1. CoP3O9 (P-1): r2SCAN+U average Co Bader charge 1.90 e, average P Bader charge 3.88 e, average O Bader charge -1.50 e
2. Y$_{2}$Au$_{5}$Si$_{3}$ (Cmc2$_{1}$): r2SCAN meta-GGA average Y Bader charge 1.79 e, average Au Bader charge -0.90 e, average Si Bader charge 0.31 e
3. C13H12O5 (P21): r2SCAN+rVV10 average C Bader charge 0.38 e, average H Bader charge 0.08 e, average O Bader charge -1.19 e
4. Rb$_{2}$TiTeSeS (C2/m): r2SCAN+rVV10 average Rb Bader charge 0.82 e, average Ti Bader charge 1.66 e, average Te Bader charge -1.05 e, average Se Bader charge -1.09 e, average S Bader charge -1.15 e